Simulation summary

Na$_3$Rh$_3$SnO$_8$ in R-3m, rhombohedral
functional: r2SCAN shifted to the HSE06 gap
n$_o$(589 nm): 2.34
refractive index along the c axis at 589 nm: 2.01

ErAl$_3$(BO$_3$)$_4$ in R32, rhombohedral
functional: r2SCAN shifted to the HSE06 gap
n$_o$(589 nm): 1.75
refractive index along the c axis at 589 nm: 1.69

Pt(SO$_4$)$_2$ in P2$_1$/c, monoclinic
functional: r2SCAN+rVV10 shifted to the HSE06 gap
index of refraction at 16° to the a-axis for a wavelength of 589 nm: 1.23
refractive index along the b axis at 589 nm: 1.78
principal refractive index at 589 nm (axis inclined 13° to c): 2.21

Ca$_2$CoO$_4$ in P2$_1$/c, monoclinic
functional: r2SCAN+U shifted to the HSE06 gap
refractive index along the c axis at 589 nm: 2.12
refractive index at 589 nm normal to the bc plane: 2.23
refractive index along the b axis at 589 nm: 2.27

RbHTe in Amm2, orthorhombic
functional: r2SCAN+rVV10 shifted to the HSE06 gap
refractive index along the a axis at 589 nm: 3.19
refractive index along the b axis at 589 nm: 1.95
refractive index along the c axis at 589 nm: 1.92

Na2FeAtO6 in P21/c
functional: r2SCAN+U shifted to the HSE06 gap
index of refraction at 26° to the a-axis for a wavelength of 589 nm: 3.29
principal refractive index at 589 nm (axis nearly normal to the ab plane): 3.34
index of refraction at 27° to the b-axis for a wavelength of 589 nm: 3.38

Na$_6$GaP$_3$ in P-1, triclinic
functional: r2SCAN shifted to the HSE06 gap
RI (λ = 589 nm, ⊥ ab plane): 2.63
index of refraction at 21° to the b-axis for a wavelength of 589 nm: 3.18
index of refraction at 8° to the a-axis for a wavelength of 589 nm: 3.20

C12H16FNO4 in P-1
functional: r2SCAN+rVV10 shifted to the HSE06 gap
index of refraction at 30° to the b-axis for a wavelength of 589 nm: 1.54
principal refractive index at 589 nm (axis inclined 14° to c): 1.75
index of refraction at 35° to the a-axis for a wavelength of 589 nm: 1.77